DFT results

Formula; Case; Method; Remark; Calculated centroid of the lowest majority-spin in-gap impurity band above the VBM [eV]; Calculated bottom of the lowest majority-spin impurity band in the gap, above the valence band edge [eV]; Calculated maximum energy of the lowest majority-spin defect band in the gap above the valence band edge [eV]; Occupancy of the lowest majority-spin impurity band in the band gap [%]; Re-projected weight of the lowest spin-majority gap impurity band [%]; Rhenium-neighbour weight of the lowest majority-spin impurity band in the gap [%]
Re-doped β-Ga2O3 (C2/m, 4.17% of Ga sites substituted, 1.6×10²¹ cm⁻³); dopants: neutral and periodic, site neighbors: 6 O, lattice: undoped r2SCAN, site symmetry: m, SOC: off; HSE06 on r2SCAN geometries; not checked against measurements; 2.89; 2.76; 2.98; 100; 76; 16